DFT results

Calculations on the (1 0 1) face of Ta4CoAl (space group No. 124) (film thickness 7.8 Å) with DFT (PBEsol) yield a specific surface energy of 2.8 J/m2.

Calculations on Mg3Hf2TiPd6 (space group Cmmm) with MACE-MPA-0 (machine-learned potential) yield an average volume per atom of 17 Å3/atom.

With MS-PBEl, we obtain for Li2CdSiS4 (space group No. 82) a mh* (harmonic average over directions) of 1.665 mₑ.

Calculations on a boron substitutional on carbon (B_C) (site 2 of 2) in Ti4C3O (space group No. 65) (substituted fraction x = 1/12) with r2SCAN+SOC yield a N(E) within ~0.4 eV of EF of 0.305 states/eV per atom.

With vdW-DF-C09, we obtain for Au substituting for Ge in post-perovskite MgGeO3 (space group Cmcm) (1 in 6) (remark: doubtful: it includes the strain energy of another functional's geometry) a substitution energy of 6.1 eV.

Calculations on the (10-10) face of MgRh3In2 (space group No. 164) (film thickness 7.7 Å) with r2SCAN meta-GGA yield a work function of 4.4 eV.

Calculations on Sr4SbAsBr2 (space group No. 11) with HSE06 hybrid DFT yield an average volume per atom of 36 Å3/atom.

Calculations on a copper substitutional on molybdenum (Cu_Mo) (10-fold site) in MoAl4 (space group No. 8) (substituted fraction x = 1/6) with r2SCAN meta-GGA yield a N(E) within ~0.4 eV of EF of 0.304 states/eV per atom.

With r2SCAN meta-GGA, we obtain for a neutral Mn-on-Ni antisite in Ca3MnNiO6 (space group R-3c) (44-atom cell, from the pure elements) (remark: not the ground state) a ΔEf of -1.7 eV.

Calculations on V3Co (space group No. 223) with DFT-LDA yield a N(E) within ~0.4 eV of EF of 1.088 states/eV per atom.

With r2SCAN meta-GGA, we obtain for a silicon substitutional on aluminum (Si_Al) in TiAl2Br8 (space group No. 15) (substituted fraction x = 1/8) a total magnetic moment per cell of 7 Bohr magnetons and a maximum atom-resolved spin moment of 1.684 Bohr magnetons.

With SG4, we obtain for Sn5Ge4Si3 (space group No. 8) a N(E) within ~0.4 eV of EF of 0.181 states/eV per atom.

With r2SCAN meta-GGA, we obtain for Ni substituting for Zn in zinc-blende ZnSe (space group F-43m) (12.5% Ni) a unit cell dimension a of 5.639 angstrom, an average bond length at the dopant site (4 nearest neighbors) of 2.389 angstrom and a relative change in volume per atom of -1.401 %.

Calculations on Fe2Co5 (space group C2/m) with MACE-MPA-0 (machine-learned potential) yield an average volume per atom of 11 Å3/atom.

Calculations on MnNi3Sn8 (space group No. 89) with BEEF-vdW yield a N(E) within ~0.4 eV of EF of 0.557 states/eV per atom, a degree of spin polarisation around EF of -15.30 % and a maximum atom-resolved spin moment of 3.076 Bohr magnetons.

With DFT (PBEsol), we obtain for a neutral lanthanum vacancy (V_La) in La2ZnGe (space group No. 225) (relative to the pure elements, supercell of 32 atoms) a ΔEf of 1.8 eV.